DFT results

## BaRh2Si9 (130) surface in C2/c
r2SCAN meta-GGA results
E_surf: 1.2 J/m^2

## ScNiZn in Pnma, (210) surface, no spin
r2SCAN meta-GGA results
E_surf: 1.4 J/m^2

## ZrMnFe in Amm2, (013) surface
r2SCAN meta-GGA results
E_surf: 2.2 J/m^2

## YTc2 in P63/mmc, (0001) surface
r2SCAN+rVV10 results
E_surf: 2.1 J/m^2

## tau-Ti3Co20B6 (100) surface
r2SCAN meta-GGA results
E_surf: 2.8 J/m^2

## PbBiVO5 (110) surface in C2/m
r2SCAN meta-GGA results
E_surf: 0.3 J/m^2

## InAl3As4 in P-43m, (110) surface
r2SCAN meta-GGA results
E_surf: 0.8 J/m^2

## LiRu2O6 in P42/mnm, (100) surface
r2SCAN meta-GGA results
E_surf: 0.7 J/m^2